[r2SCAN ΔSCF] alpha-quartz SiO2 (P3_221), nearest-neighbor C_O–F_i pair, charge +1, atom: Si with 3 O at 1.59 to 1.60 Å and 1 C at 1.91 Å, 1.9 Å from the defect (remark: such values missed their lab check; the frozen core may make Si's shifts 10 to 20% too large): Si 2p binding energy shift with respect to the pristine bulk = 0.91 eV, initial-state Si 2p binding-energy shift with respect to the pristine crystal = 1.20 eV, final-state relaxation contribution to the Si 2p BE shift from the perfect-lattice value = -0.29 eV
[PBE0-D3(BJ)/SMD//B3LYP-D4] the aqueous oxidation of the Si-C bond of Si(OH)3-CH3 (a cluster model of a low-k organosilicate) by peracetic acid, 3 further explicit waters, etchant at 1 mol/L, multistep oxidation (remark: this method missed its lab check): Gibbs free energy of the reactant complex relative to the separated reactants at 25 °C = 12.0 kJ mol⁻¹, G_rel of the 1st TS (forming Si–O bond, 25 °C, zero at separated reactants) = 96.7 kJ mol⁻¹, free energy of the adduct intermediate relative to the isolated reactants at 25 °C = 87.2 kJ mol⁻¹, Gibbs energy of the second transition state relative to the separated reactants (C-O forms, Si-C breaks, O-O breaks and H transfer, 25 °C) = 136.6 kJ/mol, Gibbs free energy of the product complex relative to the separated reactants at 25 °C = -319.5 kJ mol⁻¹